Simulation summary

We ran r2SCAN+rVV10//rev-vdW-DF2 on CH3OH(ads) → CH3O(ads) + H(ads) on MeCp-covered Ru(0001) (1.9 MeCp/nm²) (slab cell with a surface area of 1.59 nm²) (remark: the same calculation in rev-vdW-DF2 missed its lab check on clean surfaces' barriers; any barrier to entering the layer is left out) and found that its energy of the transition state relative to the gas-phase reactant is -0.07 eV.
When the decomposition of surface-bound Mo(CH2CHCHCH2)3 to surface-bound Mo(CH2CHCHCH2)2(CH2CHCHCH) and H on Mo(110) with 11.4 coadsorbed O atoms per nm² (slab cell with a surface area of 1.75 nm²) is calculated with r2SCAN+rVV10//rev-vdW-DF2 (remark: the same calculation in rev-vdW-DF2 missed its lab check on clean surfaces' barriers; the layer has a lower arrangement that the search missed; a lower path may have been missed; any barrier to entering the layer is left out), the energy of the transition state relative to the gas-phase reactant is -1.75 eV.